{"formula": "decomposition of surface-bound C2H5 to surface-bound CH3CH and hydrogen adatom on Pt(111)", "xc": "r2SCAN+rVV10//rev-vdW-DF2", "remark": "the same calculation in rev-vdW-DF2 missed its lab check", "forward activation barrier from the adsorbed reactant [eV]": 0.64}
{"formula": "(CH3)3CN(ads) on Mo(110)", "case": "A = 1.75 nm²", "xc": "r2SCAN+rVV10//rev-vdW-DF2", "remark": "not checked against measurements; the surface itself rearranges; a forced packing, past saturation", "mean formation energy per adsorbate at 4.6 per nm², referenced to CH4(g), NH3(g) and H2(g) [eV]": 2.12, "mean formation energy per adsorbate at 5.1 per nm², referenced to CH4(g), NH3(g) and H2(g) [eV]": 2.73}
{"formula": "amorphous InGaZnO4 (cooled at 3 K/ps)", "case": "Zn atom (bonded to 3 O; to 4 O without the defect; 2.83 Å from the defect) at interstitial H (charge -1; as a hydroxyl; nearest metals In at 2.5 Å, In at 2.5 Å, In at 2.7 Å, Zn at 2.8 Å and Zn at 2.8 Å)", "xc": "DFT (r2SCAN)", "remark": "such values missed their lab check; a learned potential made the glass; it may ionize in a larger cell; metals trap two of the electrons, and in HSE06 such forms are almost never as stable as charge +1; includes a lasting rearrangement of the glass", "⁶⁷Zn quadrupole coupling C_Q (eQV_zz/h) [MHz]": 25.2, "η_Q": 0.61}
{"formula": "MoP", "sg": "P-6m2", "case": "free-standing 1.12 nm thick (10-10) film, 8 atomic layers, unlike faces with the top one P-terminated, with 9.7 F atoms/nm² adsorbed in an ordered layer on the top face, 300 K, current along [1-210]", "xc": "PBEsol + non-self-consistent spin-orbit coupling on rescaled r2SCAN geometries", "remark": "not checked against measurements", "ballistic-limit G/W [G₀/nm]": 7.81, "Sharvin conductance per unit cross section G_Sh/A [×10¹⁵ S/m²]": 0.544, "conductance per unit cross section relative to bulk in the ballistic limit": 0.867, "CRTA conductivity divided by the bulk value at identical τ": 0.607, "ballistic conductance ratio G/G_clean (same crystallographic direction)": 0.973}
{"formula": "tungsten trioxide", "sg": "P2_1/c, No. 14", "case": "interstitial B (B(i)), atoms exchanged with reservoirs of the pure elements", "xc": "r2SCAN with HSE06 band edges", "remark": "a lower state may be missing; not checked against measurements", "formation energy (E_F = E_g/2) [eV]": -5.82, "q minimizing the formation energy E_f(q) at E_F = E_g/2 above the VBM [e]": 3}
{"formula": "amorphous Si3N4 with 4.3 NH2 and 4.3 NH per nm²", "case": "reaction [C6H5S]* + MoO2Cl2 → Cl* + [C6H5S]MoO2Cl at a full inhibitor layer of benzenethiol (bound by PhSH + NH2* → C6H5S* + NH3; 3.4 per nm²), 1.16 nm² cell, gas at 10 Pa", "xc": "transition-state theory on optB88-vdW//r2SCAN+rVV10", "remark": "not checked against measurements; its edge-sharing tetrahedra may be unusually reactive; one patch of a glass that a learned potential made; the slab has a lower form; with estimated vibrations", "log10[k(400 °C)/s⁻¹] for the adsorbed precursor state reacting": 0.5}
{"formula": "p-OSG (SiCOH) with 2 CH3 per 3 Si (cell composition Si27C18O45H54)", "case": "reaction Si-O + HCl → Si-Cl + H-O of one molecule with one Si-O bond, at one 1.63 Å bond selected for a low product energy, attacked Si coordinated by 3 O and 1 C, leaving O by 2 Si, Si–O–Si angle 151°", "xc": "r2SCAN+rVV10", "remark": "the glass is a bond-switching model", "zero-point energy correction to the pre-reaction complex energy (relative to the free gas and the empty glass) [eV]": 0.05, "zero-point contribution to the energy of reaction (referenced to the isolated molecule and pristine glass) [eV]": 0.13}
{"formula": "fluorinated α-Al2O3(0001), with 15.3 bridging F per nm², after adsorbing 2.9 HF per nm²", "case": "1.37 nm² cell", "xc": "r2SCAN+rVV10", "remark": "a rebuilt layer, which a real surface needn't reach", "mean Bader charge before the modification, lifted surface Al bonded to 2 F of the added atoms [e]": 2.62, "average Bader charge after modification on lifted surface Al bonded to 2 added F [e]": 2.65, "mean length of the intact back bonds to F, O before the modification (lifted surface Al bonded to 2 F of the added atoms) [Å]": 1.798, "mean length of the intact back bonds to F, O after the modification (lifted surface Al bonded to 2 F of the added atoms) [Å]": 1.831}
{"formula": "bare Ru(0001)", "case": "reaction CH3O3S* → CH3O2S* + O* at a full inhibitor layer of methanesulfonic acid (bound by MeSO3H → CH3SO3* + ½ H2; 5.7 per nm²), 1.57 nm² cell", "xc": "optB88-vdW//r2SCAN+rVV10", "remark": "r2SCAN+rVV10 missed its lab check on layers' densities and losses; the products may lie far above their lowest places", "ΔE_rxn (adsorbed products) [eV]": 1.12}
{"formula": "gas-phase reaction GaCl2(NMe2) → GaCl(NMe2) + Cl", "xc": "ωB97M-V//PBE0-D3(BJ)", "remark": "not checked against measurements", "BDE_298 [kJ mol⁻¹]": 424.7, "Gibbs free energy of reaction at 298 K and 1 bar [kJ mol⁻¹]": 382, "Gibbs free energy of reaction at 500 K and 1 bar [kJ mol⁻¹]": 353, "Gibbs free energy of reaction at 700 K and 1 bar [kJ mol⁻¹]": 324}
{"formula": "cyclo[CH(CH3)CH2CH2CH2CH2](ads) on Rh(111)", "xc": "r2SCAN+rVV10//rev-vdW-DF2", "remark": "the same calculation in rev-vdW-DF2 missed its lab check; the slab's lower magnetic state isn't used", "ΔE_ads (negative for stable adsorption) [eV]": -0.98, "formation energy relative to CH4(g) and H2(g) [eV]": 3.57}
{"formula": "loss of H⁺ and H2O from [Cu(C2H3N3)(H2O)2]⁺ to give [Cu(C2H3N3)(OH)] in water", "case": "ligand, in any protonation state: 1,2,4-triazole", "xc": "r2SCAN-D4/SMD//B3LYP-D4 with no outer waters and a literature proton hydration energy", "remark": "the same calculation in ωB97M-V/SMD missed its lab check; the method's mean absolute error on like measurements is 4.0 log units", "acid ionization constant (pK_a) at 25 °C": 6.0}
{"formula": "amorphous 5:1:6 indium-gallium-zinc oxide", "case": "In atom (with a share of the trapped electrons; neighbours O at 2.08, 2.12 and 2.17 Å; nearest metal Zn at 2.58 Å; 1.5 Å from the defect) at an O vacancy (charge 0; the missing O was bonded to 1 In and 3 Zn; nearest metals In at 1.5 Å, Zn at 1.8 Å, Zn at 1.9 Å, Zn at 2.6 Å and Zn at 3.0 Å)", "xc": "HSE06 on r2SCAN geometries", "remark": "such values missed their lab check, which had only other elements; a learned potential made the glass", "¹¹⁵In C_Q [MHz]": -249, "η_Q": 0.62}
{"formula": "hydroxylated (101) face of α-cristobalite (SiO2) bearing 4.9 Q³ silanols per nm²", "case": "etch step (*O)3Si(OH) + H2O(g) + NH3(g) → (*O)2Si(OH)2 + *OH + NH3(g) (H2O breaking the Si-O back bond, with NH3 as the proton's relay), in-plane cell area of 1.63 nm²", "xc": "rev-vdW-DF2//r2SCAN+rVV10", "remark": "r2SCAN+rVV10 missed its lab check on barriers", "activation energy E_a with respect to the adsorbed reactant state [eV]": 1.04, "ΔE_TS vs. isolated reactants [eV]": -0.22, "activation energy of the reverse reaction starting from the adsorbed products [eV]": 0.20}
{"formula": "ordered Hf0.5Zr0.5O2", "sg": "P-1, No. 2", "case": "interstitial Si (Si(i)), ordered compound, μ_i set to the pure elements", "xc": "hybrid DFT (HSE06)", "remark": "a lower state may be missing; not checked against measurements", "formation energy (E_F = E_g/2) [eV]": 0.21, "q minimizing the formation energy E_f(q) at E_F = E_g/2 above the VBM [e]": 4, "charge-state +4 formation energy (E_F at the VB maximum) [eV]": -10.69, "charge-state +2 formation energy (E_F at the VB maximum) [eV]": -3.51, "charge-state 0 formation energy (E_F at the VB maximum) [eV]": 5.20}
{"formula": "Al", "sg": "Fm-3m", "case": "interstitial F, in the lowest form on its migration path", "xc": "DFT (r2SCAN)", "remark": "the same calculation in PBEsol missed its lab check", "elastic dipole P, with P_ij = P δ_ij (positive for expansion of the host) [eV]": 7.8}